Simulation summary

When tetragonal Ba4Ge4MnZn3 (No. 121) is calculated with BEEF-vdW, the magnetic moment per atom is 0.38 μ_B/atom.